{"compound": "ordered Ba0.25Sr0.75O2", "space_group": "Cmmm", "method": "r2SCAN+rVV10", "ΔHf [eV atom⁻¹]": -2.2}
{"compound": "Au2Pt11Ba23O36", "space_group": "Pm", "method": "r2SCAN meta-GGA", "ΔHf [eV atom⁻¹]": -2.1}
{"compound": "HfCaO3", "space_group": "R-3", "method": "DFT-LDA", "ΔHf [eV atom⁻¹]": -3.7, "experimental value": "HfCaO3 (Pnma): formation enthalpy -433 kcal/mol (298 K)"}
{"compound": "Sr16PdSn7O32", "space_group": "P-1", "method": "r2SCANh", "ΔHf [eV atom⁻¹]": -2.6}
{"compound": "LiNa2Ge3SeS5", "space_group": "P-1", "method": "HSE06 hybrid DFT", "ΔHf [eV atom⁻¹]": -0.8}
{"compound": "Be2MgN2", "space_group": "P63/mmc", "method": "r2SCAN meta-GGA", "ΔHf [eV atom⁻¹]": -1.1}
{"compound": "PbSn2GeTe4", "space_group": "R3m", "method": "r2SCAN+rVV10", "ΔHf [eV atom⁻¹]": -0.3}
{"compound": "Zr3PS4", "space_group": "R-3m", "method": "r2SCAN meta-GGA", "ΔHf [eV atom⁻¹]": -1.7}
{"compound": "K3Cu3P2", "space_group": "R-3m", "method": "r2SCAN meta-GGA", "ΔHf [eV atom⁻¹]": -0.4}
{"compound": "Nb4SiS4", "space_group": "Ibam", "system": "no spin", "method": "r2SCAN meta-GGA", "ΔHf [eV atom⁻¹]": -1.1}
{"compound": "SnCd24Mg5Se30", "space_group": "P1", "method": "HSEsol", "ΔHf [eV atom⁻¹]": -0.8}
{"compound": "La2YAlBr3", "space_group": "P4/mmm", "method": "vdW-DF2", "ΔHf [eV atom⁻¹]": -1.3}
{"compound": "Ba31YO31N", "space_group": "R3m", "method": "r2SCAN0", "ΔHf [eV atom⁻¹]": -2.7}
{"compound": "MgZrF6", "space_group": "R-3", "method": "r2SCAN meta-GGA", "ΔHf [eV atom⁻¹]": -4.0}
{"compound": "CdSiP2", "space_group": "Pca21", "method": "r2SCAN+rVV10", "ΔHf [eV atom⁻¹]": -0.3, "experimental value": "CdSiP2 (I-42d): formation enthalpy -108.8 kJ/mol"}
{"compound": "Mg2PdCu", "space_group": "Fm-3m", "method": "r2SCAN meta-GGA", "ΔHf [eV atom⁻¹]": -0.4}